According to rev-vdW-DF2, the intermetallic TiWMoAl(110) surface (#216) (6.6 Å film) (remark: doubtful: it includes the strain energy of another functional's geometry) has a surface energy of 2.43 J/m².
At the DFT (r2SCAN) level, the (10-10) surface plane of titanium bismuth phosphide (Ti6Bi2P) (#189) (18.8 Å film) shows a surface energy of 1.16 J/m².